Simulation summary

Compound & System & Functional & Remark & Result \\
\hline
gaseous Ni(MeCp)F & name: fluoro(methylcyclopentadienyl)nickel & ωB97M-V//ωB97X-D3(BJ) & spin-contaminated & change in the cation's energy on relaxing from the neutral's geometry -0.25 eV \\
the gas-phase dissociative electron attachment e⁻ + AlMe2(PH3) → AlMe2⁻ + PH3 & - & B2GP-PLYP-D3(BJ)//ωB97X-D3(BJ) & not checked against measurements & thermochemical threshold energy at 0 K -0.40 eV \\